Calculated properties

compound	space group	functional	lowest optical phonon at the zone centre (negative if imaginary) [cm⁻¹]
NaZnF₃ (sodium trifluorozincate)	R3c	DFT-LDA	128.8